DFT results

* KAuCl2 (potassium gold chloride) [P63/mmc, No. 194], (11-20) face, 12.4 Å thick: PBEsol surface formation energy 0.10 J/m²
* CsHg2TlTe2Se2 [C2, No. 5]: PET-MAD-S 1.6+D3(BJ) (machine-learned potential) formation energy from the elements -0.49 eV per atom
* In2Ga2S5Se [C2, No. 5], (100) face, 4.6 Å thick: r2SCAN ionization energy 6.25 eV
* Ag2HgGeS3Se [Cm, No. 8], (010) face, 11.9 Å thick: PBEsol conduction band minimum below the vacuum level 5.08 eV